| Formula | Space group | Theory | Cell volume per atom [Å3/atom] |
|---|---|---|---|
| Ge8SSe6Te | Cmmm | r2SCAN | 22.4 |